{"compound": "HfZrO4", "space_group": "#7", "system": "Y(Hf)–C(O) pair, polar orthorhombic phase, Hf and Zr in alternate (001) planes, charge 0, spin 1/2, on the O site with 2 Hf and 2 Zr at a mean 2.19 Å, about C1 symmetry, nucleus: Zr with 7 O at 1.99 to 2.28 Å, 4.54 Å from the atom with the most spin", "method": "HSE06", "remark": "this charge is never the stable one; the isotropic part is numerically unsure by about 3 MHz; the isotropic part lacks core polarization", "smallest-magnitude principal value of the ⁹¹Zr hyperfine tensor [MHz]": -4.71, "intermediate-magnitude principal value of the ⁹¹Zr hyperfine tensor [MHz]": -4.90, "largest-magnitude principal value of the ⁹¹Zr hyperfine tensor [MHz]": -7.66}